Simulation summary

Within DFT (PBEsol), FeCo2Pt5Ni2 (space group P2/m) is found to have a lowest zone-center optical phonon frequency (negative if imaginary) of 54.03 1/cm.